formula & symmetry & case & theory & remark & result \\
\hline
cubic gallium arsenide & F-43m & oxygen on the arsenic sublattice at the As core of a vacancy-type Frank partial, Burgers vector 1/3⟨111⟩, line along ⟨110⟩, fault plane (111), lowest core structure found, one defect per 16.0 Å of line & HSE06 on r²SCAN geometries & not checked against measurements; includes the potential of a charged line, which depends on the cell & charge transition level ε(+3/+2) at the dislocation core, relative to the bulk VBM 0.38 eV; charge transition level ε(+2/+1) at the dislocation core, relative to the bulk VBM 0.45 eV; charge transition level ε(+1/-1) at the dislocation core, relative to the bulk VBM 0.90 eV \\
InP & F-43m & P vacancy at the In core of the 90° Shockley partial, Burgers vector 1/6⟨112⟩, line along ⟨110⟩, glide plane (111), core structure: glide set, with the double-period reconstruction, one defect per 16.7 Å of line & r2SCAN meta-GGA & not checked against measurements & bulk defect level (+1/-1) above Ev 0.76 eV \\
hexagonal silicon carbide & P63mc & molybdenum on the silicon sublattice at the Si core of a vacancy-type Frank partial, 4H polytype, Burgers vector 1/4[0001], line along ⟨11-20⟩, fault plane (0001), lowest core structure found, one defect per 12.3 Å of line & r2SCAN meta-GGA & not checked against measurements & charge transition level ε(+1/0) at the dislocation core, relative to the bulk VBM 0.96 eV; bulk defect level (+2/+1) above Ev 0.33 eV; bulk defect level (+1/0) above Ev 0.88 eV \\
hexagonal aluminum nitride & P63mc & N-site H at an a+c mixed threading dislocation (TMD), Burgers vector 1/3⟨11-23⟩, line along [0001], glide plane (1-100), lowest core structure found, one defect per 10.0 Å of line & r2SCAN meta-GGA & not checked against measurements & charge transition level ε(+2/0) at the dislocation core, relative to the bulk VBM 2.48 eV; charge transition level ε(0/-2) at the dislocation core, relative to the bulk VBM 3.09 eV; bulk defect level (+2/0) above Ev 2.60 eV; bulk defect level (0/-1) above Ev 4.14 eV; bulk defect level (-1/-2) above Ev 4.74 eV \\